Computed values

According to DFT-r2SCAN, O interstitial near the m-HfO₂(001)/a-SiO₂ interface (2.3 Å into the monoclinic HfO2 from interface 2, bonded to 3 Hf at charge 0, bonded to 3 Hf at charge -2) (remark: one site in one model; a metastable level in HSE06; the defect moves or rebonds away from this site; its depth differs with its charge; the same calculation in HSE06 missed its lab check) has a transition level above valence band of monoclinic HfO2 (-1/-2) of 1.29 eV.